DFT results

Formula & System & Theory & Remark & Result \\
\hline
sphalerite ZnTe & As-for-Te substitution (As_Te), [defect] = 1×10²⁰ cm⁻³, q = -1, ignoring scattering from mobile carriers & PBEsol (partly with r2SCAN force constants) + T-matrix and Boltzmann transport & the same calculation in r2SCAN missed its lab check on dopants that give free carriers; the defect's scattering is probably a little low & mean defect-induced phonon scattering rate at 0.5 THz 0.025 ns⁻¹; mean defect-induced phonon scattering rate at 1 THz 0.69 ns⁻¹; mean defect-induced phonon scattering rate at 1.5 THz 9.4 ns⁻¹; mean defect-induced phonon scattering rate at 2 THz 16 ns⁻¹ \\
4H-SiC & Zn interstitial (Zn_i), polytype 4H, charge state 0, defect conc. 1E20/cm³ & r2SCAN + T-matrix and Boltzmann transport & this method missed its lab check & mean defect-induced phonon scattering rate at 2 THz 1.0 ns⁻¹; mean defect-induced phonon scattering rate at 3 THz 130 ns⁻¹; mean defect-induced phonon scattering rate at 4 THz 140 ns⁻¹; mean defect-induced phonon scattering rate at 6 THz 140 ns⁻¹; mean defect-induced phonon scattering rate at 8 THz 120 ns⁻¹; mean defect-induced phonon scattering rate at 12 THz 100 ns⁻¹ \\